Calculated properties

## ZnTcO₃F₃ (space group R3)
r²SCAN+rVV10 results
volume: 12.0 Å³ per atom

## LiNb₂S₄ (space group C2/m), (114̄) surface
r²SCAN+rVV10 results
surface energy: 0.53 J/m²

## Y₃SiTe₂ (space group C2/m)
r²SCAN+rVV10 results
shear modulus: 40 GPa
Young's modulus: 100 GPa

## Sc₃SiB₆ (space group P2/m)
r2SCAN results
density: 3.44 g/cm³
energy above competing phases: 48 meV/atom
cohesive energy: 6.15 eV/atom
states at Fermi level: 0.27 per eV per atom

## Ti₂Os₄AlSb (space group P4/mmm), (100) surface
r2SCAN results
surface energy: 2.57 J/m²

## Al₈CO₄N₄ (space group P1), temperature: 1600
PET-MAD, by classical dynamics results
mean linear thermal expansion from 300 K to 1600 K in dynamics under a universal potential: 6.4 10⁻⁶/K

## In₂VO₅ (space group Pna2₁)
r²SCAN+U results
remark: the magnetic order is undecided
largest atomic moment: 0.75 μB
magnetisation: 0.12 T
lead of parallel spins over the best other order: 1 meV per magnetic atom

## Sc₇B₂N₅H₂ (space group P3m1)
r2SCAN results
mean surface energy of the equilibrium shape: 1.15 J/m²
share of the equilibrium shape on its main form of face: 52 %
flatness of the equilibrium shape: 2.39
elongation of the equilibrium shape: 1
sphericity of the equilibrium shape: 0.75
formation energy of a 5 nm particle: -1.497 eV per atom

## Be₄BO₄N (space group R3m), (112̄0) surface
r2SCAN results
surface energy: 1.70 J/m²

## Na4CuCl5 (space group C2/m)
r2SCAN results
shear modulus: 11 GPa
Young's modulus: 28 GPa

## Na₈Ti₈S₃₁ (space group P1)
r²SCAN+rVV10 results
net magnetic moment: 0.00 μB per atom

## Na₂GaF₅ (space group Cmcm)
r2SCAN results
depth of the self-trapped hole's level: 5.20 eV
hole self-trapping energy: 2.11 eV

## TiWC₂ (space group P6₃/mmc), (202̄1) surface
r2SCAN results
surface energy: 3.17 J/m²

## ordered In₀.₂₅Ga₀.₇₅Te (space group R3m)
r²SCAN+rVV10 results
volume: 31.7 Å³ per atom

## Nb₃ReOs (space group R3̄m), interstitial O atom
r2SCAN results
binding energy of one added O atom: 1.53 eV
volume that one added O atom takes up: 7.7 Å³
change of the cell's net moment with one O atom added: 0.00 μB

## ordered Cd₀.₂Zn₀.₈Te₀.₈S₀.₂ (space group Imm2)
r²SCAN+rVV10 results
shear modulus: 24 GPa
Young's modulus: 62 GPa

## SrSn₂As₂ (space group R3̄m)
r2SCAN results
shear modulus: 33 GPa
Young's modulus: 79 GPa

## AuVO₃ (space group Imma)
r2SCAN results
density: 5.86 g/cm³
cohesive energy: 5.00 eV/atom

## Cs₂Rb₂PdTe₂Cl₂ (space group Cmmm), interstitial H atom
r²SCAN+rVV10, against HSE06's band edges results
defect's donor level, below the conduction-band bottom: 0.54 eV
defect's acceptor level, above the valence-band top: 1.05 eV
defect's deepest level, from the nearer band edge: 0.54 eV
formation energy of interstitial H⁺ at the valence-band top: 1.21 eV

## SrPtO₃ (space group Pbca)
HSE06 results
calculated least direct gap: 3.79 eV

## Li₁₁Nb₄O₁₆ (space group Cm)
r2SCAN results
remark: the magnetic order is undecided
net magnetic moment: 0.03 μB per atom

## CsRbNa2TiO4 (space group Ima2)
r²SCAN+rVV10 results
volume: 18.0 Å³ per atom

## MgZn3S4 (space group P-43m)
r2SCAN results
volume: 20.3 Å³ per atom

## TiV₃Pt₈ (space group Amm2), (011) surface
r2SCAN results
surface energy: 2.07 J/m²

## La₉Pt₂₆B₁₀ (space group I4mm)
r2SCAN results
formation energy: -0.93 eV per atom

## ordered BSe₀.₅S₀.₅ (space group R3m), gap: HSE06, wavelength: 589, thickness: 500
r²SCAN with independent particles and HSE06's gap, where absorption reaches 1 per μm results
remark: by direct transitions alone, 1.45 eV above the indirect gap
photon energy at which absorption reaches 1 per μm: 4.04 eV

## Mg2TiB4F (space group R-3m)
r2SCAN results
volume: 9.8 Å³ per atom

## Pt2Sn3 (space group P63/mmc)
r2SCAN results
bulk modulus: 119 GPa

## Zr₂Ru₃OsSi₂ (space group Pn3̄m), (210) surface
r2SCAN results
remark: may be polar
surface energy: 2.53 J/m²

## CuZn14Ga3Al6TaV7N32 (space group P1)
HSE06 results
calculated band gap: 2.15 eV

## Ti₄Au₅C₃ (space group P6₃/mmc)
r2SCAN results
bulk modulus: 174 GPa

## In2Ge2O7 (space group Fd-3m), (211) surface
r2SCAN results
ionization potential: 6.11 eV